Simulation summary

BeB2O4 (I4cm) by r2SCAN => density 1.79 g/cc, energy above the convex hull of competing phases 57 meV per atom, E_coh per atom 6.58 eV per atom